DFT results

## tetragonal silicon disulfide, +1.5% biaxial strain in the (001) plane, other dimensions held
LDA results
E_strain: 1.392 meV/atom
mean biaxial stress (tension positive): 0.810 GPa

## S3Br, sheet
PBE results
remark: doubtful
vertical height h between the lowest and highest atoms: 5.863 Å
cell parameter a: 11.00 Å
b: 13.76 Å

## WTiV2S8 in C2/m
PBE results
atomic volume: 18.4 Å^3/atom

## lead iron tantalate in Pmm2, +1% biaxial strain in the (010) plane
PBE results
remark: not the ground state
cell parameter a: 4.021 Å
b: 8.198 Å
c: 4.107 Å
ρ: 9.165 g/cc
mean distance to the closest neighbouring atom: 2.047 Å
shortest Pb–X distance (X in the first shell): 2.455 Å

## Zn3Ru2 in P4132
SevenNet-l3i5 (machine-learned potential) results
atomic volume: 14.3 Å^3/atom

## SnBi2Se2S in Imm2, +1% uniaxial strain along [010], other dimensions held
PBE results
mean distance to the closest neighbouring atom: 2.985 Å
shortest Sn–X distance (X in the first shell): 2.974 Å
first-shell Sn bond distance (max.): 3.117 Å

## CrWN2 in Imm2
PBE results
atomic volume: 9.5 Å^3/atom

## Al2B2N3As in Cm
PBEsol results
formation energy from the elements: -0.52 eV/atom

## MgZr2N3Cl in P4/mmm
r2SCAN results
Hill shear modulus: 68.00 GPa
aggregate Young's modulus Y (VRH): 179.3 GPa
elastic modulus C11: 385.0 GPa
elastic modulus C12: 72.80 GPa
elastic modulus C13: 52.80 GPa
elastic modulus C33: 359.1 GPa

## Zr2N2S in P-3m1, -2.4% biaxial strain in the (11-20) plane
PBEsol results
conduction-band effective mass: 0.44 m0

## HfZr2Ti2N5 in I4/mmm, +2.4% biaxial strain in the (110) plane
PBE results
cell parameter a: 3.181 Å
c: 22.94 Å
ρ: 7.541 g/cc
mean distance to the closest neighbouring atom: 2.213 Å
shortest Ti–X distance (X in the first shell): 2.212 Å
first-shell Ti bond distance (max.): 2.289 Å

## In4PSb3 in Pmm2, +2.4% uniaxial strain along [001]
MACE-MPA-0 (machine-learned potential) results
atomic volume: 33.6 Å^3/atom

## MoSeTe in P-6m2
r²SCAN+D3(BJ) results
softest optical mode frequency at q = 0 (negative if unstable): 25.29 cm-1

## Cd3HgSe2Te2 in Pmm2
PBE results
calculated electronic band gap: 0.00 eV

## ZrPtSe4 in C2/m
PET-MAD-S 1.6 (machine-learned potential) results
remark: doubtful: it includes the strain energy of another functional's geometry
formation energy from the elements: -0.90 eV/atom

## calcium chloride in Fm-3m, on the lattice of SrCl2
PBE results
static εr: 27.9
experiment: unstrained CaCl2 (deformed rutile, Pnnm): static permittivity 10.5

## NiPt in R-3m, -1.2% uniaxial strain along [0001]
PBEsol results
magnetization M: 0.50 μB per atom
experiment: unstrained NiPt (disordered, Fm-3m): saturation moment per atom 0.25 μB (disordered, vibrating sample magnetometer)

## Ruddlesden-Popper Sr2ZrO4
HSE06@PBE results
calculated direct band gap: 5.293 eV

## Mg2CdZnO4 in Pm, +3.38% shear strain between [001] and [010]
r2SCAN results
mean distance to the closest neighbouring atom: 1.992 Å
shortest Zn–X distance (X in the first shell): 1.941 Å
first-shell Zn bond distance (max.): 1.992 Å

## GaVSi2 in R3m
rev-vdW-DF2 results
formation energy from the elements: 0.22 eV/atom

## WMoGe2Si2 in Amm2, +1% biaxial strain in the (001) plane
r2SCAN results
cell parameter a: 4.662 Å
b: 4.667 Å
c: 7.963 Å
ρ: 9.224 g/cc
mean distance to the closest neighbouring atom: 2.618 Å
shortest Ge–X distance (X in the first shell): 2.600 Å

## WMoO6 in P21, -0.75% uniaxial strain along [010]
PET-MAD-S 1.6 (machine-learned potential) results
E_strain: 0.846 meV/atom
axial stress under uniaxial loading (tensile positive): -0.648 GPa

## HFeSe2 in Cmcm
PBEsol results
calculated electronic band gap: 0.00 eV

## SnSi5C2Ge4 in Cm
GFN1-xTB (tight binding) results
remark: without LO-TO splitting
highest-frequency Γ mode without LO–TO splitting: 695 cm-1